We ran AM05 on Ag2HgSnTeSe3 (Cm) (remark: doubtful: it includes the strain energy of another functional's geometry) and found that its ΔE$_f$ is -0.2 eV/atom.
We ran LDA on V2Sn (I4/mmm) and found that its ΔE$_f$ is -0.1 eV/atom.
We ran HSE06 on trigonal Co$_2$NiGe$_2$ (P3m1) and found that its ΔE$_f$ is 0.1 eV/atom.
We ran r²SCAN on MgHgS2 (R3m) and found that its ΔE$_f$ is -0.9 eV/atom.
When monoclinic ordered Na$_{1.25}$Li$_{0.75}$S (Pm) is calculated with r²SCAN, the ΔE$_f$ is -1.3 eV/atom.
When NbMo2AlC2 (P63/mmc) is calculated with r²SCAN, the ΔE$_f$ is -0.4 eV/atom.
We ran PET-OMat-S (machine-learned potential) on tetragonal Pd$_5$MnP (P4/mmm) and found that its ΔE$_f$ is -0.4 eV/atom.
We ran HSE06+D3(BJ) on monoclinic ordered ZrS$_{1.5}$Te$_{0.5}$ (Pm) and found that its ΔE$_f$ is -1.6 eV/atom.
We ran PET-OMat-S (machine-learned potential) on Be2Zn (Fd-3m) and found that its ΔE$_f$ is 0.0 eV/atom.
We ran OFR2 on HfPdZn4 (P6/mmm) (remark: doubtful: it includes the strain energy of another functional's geometry) and found that its ΔE$_f$ is -0.3 eV/atom.
When monoclinic ZrAg$_2$KCsS$_4$ (P2) is calculated with GGA-PBEsol, the ΔE$_f$ is -1.1 eV/atom.
When orthorhombic CuNa$_2$As (Cmcm) is calculated with optB88-vdW, the ΔE$_f$ is -0.4 eV/atom.
We ran GGA-PBEsol on V2MoRu (P4/mmm) and found that its ΔE$_f$ is -0.3 eV/atom.
When monoclinic Cd$_2$Rb$_2$SSe$_2$ (C2/m) is calculated with r²SCAN, the ΔE$_f$ is -1.1 eV/atom.
We ran PET-OMat-S (machine-learned potential) on cubic ordered Cd$_{0.75}$Hg$_{0.25}$S (P$\bar{4}$3m) and found that its ΔE$_f$ is -0.5 eV/atom.
When tetragonal Nb$_2$PbBaN$_2$O$_4$ (I4mm) is calculated with GGA-PBEsol, the ΔE$_f$ is -1.9 eV/atom.
We ran r²SCAN on trigonal SnIn$_2$Rh$_2$ (P$\bar{3}$m1) and found that its ΔE$_f$ is -0.5 eV/atom.
When CoNiAgIr (Pmm2) is calculated with MS-B86bl, the ΔE$_f$ is 0.3 eV/atom.
When tetragonal V$_2$ZrN$_3$ (P4/mmm) is calculated with PET-OMat-S (machine-learned potential), the ΔE$_f$ is -1.2 eV/atom.
When Sr2IBr3 (P-4m2) is calculated with HSE06 (remark: doubtful: it includes the strain energy of another functional's geometry), the ΔE$_f$ is -2.2 eV/atom.
Experimentally, VP (P63/mmc) has a formation enthalpy of -255.2 kJ/mol (298 K). When hexagonal VP (P$\bar{6}$m2) is calculated with GGA-PBEsol, the ΔE$_f$ is -0.9 eV/atom.
When tetragonal Mg$_2$LiNS (P4/mmm) is calculated with GGA-PBEsol, the ΔE$_f$ is -1.0 eV/atom.
When monoclinic Ti$_2$HfZn$_3$N$_6$ (C2/m) is calculated with WC (remark: doubtful: it includes the strain energy of another functional's geometry), the ΔE$_f$ is -0.9 eV/atom.
We ran HSE06 on tetragonal Al$_2$Ni$_5$Co (I4/mmm) (remark: doubtful) and found that its ΔE$_f$ is -0.4 eV/atom.
We ran PET-OMat-S+D3(BJ) (machine-learned potential) on rhombohedral Zn$_3$MgS$_3$Se (R3m) and found that its ΔE$_f$ is -1.0 eV/atom.
We ran LDA on tetragonal W$_2$BiAgO$_8$ (I$\bar{4}$) (remark: doubtful: it includes the strain energy of another functional's geometry) and found that its ΔE$_f$ is -2.0 eV/atom.
When rhombohedral PbGeSi$_3$ (R3m) is calculated with AM05 (remark: doubtful: it includes the strain energy of another functional's geometry), the ΔE$_f$ is 0.2 eV/atom.
When hexagonal ZnPtLa (P6$_3$/mmc) is calculated with HSE06, the ΔE$_f$ is -1.0 eV/atom.
We ran SOGGA11 on orthorhombic ordered CSi$_{0.5}$Ge$_{1.5}$ (Imm2) (remark: doubtful: it includes the strain energy of another functional's geometry) and found that its ΔE$_f$ is 0.8 eV/atom.
We ran r²SCAN on orthorhombic Ga$_2$InCo$_6$Cr$_3$ (Immm) and found that its ΔE$_f$ is 0.0 eV/atom.
When orthorhombic Ru$_2$CaSrP$_2$ (Imma) is calculated with r²SCAN, the ΔE$_f$ is -0.9 eV/atom.
We ran revTPSS on Al2CN2O2 (P63/mmc) (remark: doubtful: it includes the strain energy of another functional's geometry) and found that its ΔE$_f$ is -1.6 eV/atom.